tetragonal TiMoN (space group I$\bar{4}$m2, tetragonal), ε$_{biax}$ = -0.8% in the (001) plane
functional: PET-OMat-S (machine-learned potential)
energy relative to the unstrained cell: 1.632 meV/atom
mean in-plane stress, positive in tension: -2.761 GPa

tetragonal HfZrO$_{4}$ (space group P$\bar{4}$m2, tetragonal), ε$_{biax}$ = +1.5% in the (100) plane
functional: MACE-MPA-0 (machine-learned potential)
energy relative to the unstrained cell: 3.534 meV/atom
mean in-plane stress, positive in tension: 3.158 GPa

BCT-ZnO, ε$_{biax}$ = +1% in the (001) plane, all other strains zero
functional: PET-OMAD-S (machine-learned potential)
energy relative to the unstrained cell: 1.943 meV/atom
mean in-plane stress, positive in tension: 2.475 GPa

monoclinic Ge$_{5}$Sn (space group P2/m, monoclinic), ε$_{biax}$ = -1.2% in the (001) plane
functional: SevenNet-l3i5 (machine-learned potential)
energy relative to the unstrained cell: 2.052 meV/atom
mean in-plane stress, positive in tension: -1.097 GPa

CuAu-ordered InGaP$_{2}$, ε$_{biax}$ = -1% in the (001) plane
functional: GFN1-xTB (tight binding)
energy relative to the unstrained cell: 1.473 meV/atom
mean in-plane stress, positive in tension: -0.991 GPa

CuIn2Sn2 (space group C2/c), -4.5% uniaxial strain along [010], other dimensions held
functional: MACE-MPA-0 (machine-learned potential)
energy relative to the unstrained cell: 10.33 meV/atom
uniaxial stress, positive in tension: -3.254 GPa

MnGeO4 (space group Cmmm), +2% biaxial strain in the (001) plane
functional: PET-OMat-S (machine-learned potential)
energy relative to the unstrained cell: 8.046 meV/atom
mean in-plane stress, positive in tension: 6.220 GPa

2H-GaP, ε$_{biax}$ = +3% in the (0001) plane
functional: DFT-PBE
energy relative to the unstrained cell: 19.77 meV/atom
mean in-plane stress, positive in tension: 4.921 GPa

orthorhombic Co$_{4}$HfNbSi$_{4}$ (space group Cmmm, orthorhombic), ε$_{biax}$ = +1.6% in the (010) plane
functional: MACE-MPA-0 (machine-learned potential)
energy relative to the unstrained cell: 5.683 meV/atom
mean in-plane stress, positive in tension: 4.186 GPa

BO$_{2}$N, two-dimensional crystal, uniaxial strain of -1% in the sheet plane, transverse to the shortest primitive vector
functional: DFT-PBEsol
energy relative to the unstrained cell: 0.944 meV/atom
uniaxial stress, positive in tension: -1.448 N/m

trigonal PbVCO (space group P3m1, trigonal), shear strain of +2.25% between the [1$\bar{1}$00] and [0001] directions
functional: DFT-PBE
remark: doubtful: it includes the strain energy of another functional's geometry
energy relative to the unstrained cell: 0.291 meV/atom

tetragonal GeSi$_{2}$ (space group I$\bar{4}$m2, tetragonal), ε$_{biax}$ = +1% in the (001) plane, all other strains zero
functional: DFT-PBEsol
energy relative to the unstrained cell: 2.529 meV/atom
mean in-plane stress, positive in tension: 1.921 GPa

monoclinic SnGe$_{2}$O$_{6}$ (space group C2, monoclinic), ε$_{biax}$ = -1.2% in the (001) plane
functional: DFT-PBE
energy relative to the unstrained cell: 1.049 meV/atom
mean in-plane stress, positive in tension: -0.617 GPa

trigonal Cu$_{2}$AsCl (space group P3m1, trigonal), ε$_{biax}$ = +1% in the (0001) plane
functional: MACE-MPA-0 (machine-learned potential)
energy relative to the unstrained cell: 0.658 meV/atom
mean in-plane stress, positive in tension: 0.578 GPa

monoclinic Cd$_{3}$ZnS$_{4}$ (space group Cm, monoclinic), under uniaxial strain of +1.2% in the [100] direction
functional: MACE-MPA-0 (machine-learned potential)
energy relative to the unstrained cell: 0.578 meV/atom
uniaxial stress, positive in tension: 0.636 GPa

L12 Pt3In (space group Pm-3m), -0.8% biaxial strain in the (111) plane
functional: revPBE
remark: doubtful: it includes the strain energy of another functional's geometry
energy relative to the unstrained cell: 12.99 meV/atom